Q: What does G0W0 from r2SCAN, with spin-orbit coupling where it matters, averaged at 300 K, over all directions give for monoclinic Sr2YAg5Se6 (space group C2/m) (start: r²SCAN, carriers: electrons)?
A: The average electron effective mass me* from G0W0 is 0.22 m_e.

Task: estimate the G0W0 from r2SCAN, with spin-orbit coupling where it matters, averaged at 300 K, over all directions result for trigonal Zn5Te4Se (space group P3m1).
Answer: average electron effective mass me* from G0W0 0.241 m_e

Task: estimate the G0W0 from r2SCAN, with spin-orbit coupling where it matters, averaged at 300 K, over all directions result for orthorhombic SrNb6O16 (space group Amm2).
Answer: average electron effective mass me* from G0W0 0.793 m_e

Q: What does G0W0 from r2SCAN, with spin-orbit coupling where it matters, averaged at 300 K, over all directions give for orthorhombic sodium metatantalate (space group Pnma)?
A: The average electron effective mass me* from G0W0 is 0.53 m_e.